## 1L-PtSe2 in contact with V (110)
r2SCAN+rVV10 with HSE06 band edges results
remark: the sheet didn't stay whole; this method failed a lab check: a barrier's change between two contacts, against spectra
ΦBn: 1.66 eV
ΦBp: 0.0789 eV

## cubic Al (111) on top of orthorhombic BaPdS2 (110), coincidence cell 2
r2SCAN+rVV10 results
remark: this method failed a lab check: work of separation
work per unit area to separate the interface into two free surfaces: 0.610 J m⁻²

## TiN (001)/ZnO (10−10) (wurtzite type)
r2SCAN+rVV10 with HSE06 band edges results
ΦBn: -0.588 eV

## AlBr4Te2 [I4/mmm, No. 139]
r2SCAN+rVV10 results
net magnetization: 0.0 μ_B/atom

## hexagonal ZnS (10-10) [4H polytype] on top of trigonal HfS2 (0001)
r2SCAN+rVV10 results
work per unit area to separate the interface into two free surfaces: 0.273 J m⁻²
shortest film–substrate distance: 2.59 Å
interfacial dipole shift: 0.591 eV

## orthorhombic Ge2ON2 (100) on top of orthorhombic Zn2SnO4 (011) [spinel (111)]
r2SCAN+rVV10 results
work per unit area to separate the interface into two free surfaces: 2.89 J m⁻²
shortest film–substrate distance: 1.80 Å
interfacial dipole shift: 2.98 eV

## trigonal La2O3 (01-11) on top of hexagonal CdS (10-10)
r2SCAN+rVV10 results
work per unit area to separate the interface into two free surfaces: 0.739 J m⁻²
shortest film–substrate distance: 2.18 Å
interfacial dipole shift: -1.46 eV

## Zr5Si3/InAs (110)
DFT-r2SCAN results
interface energy per unit area: 0.121 J m⁻²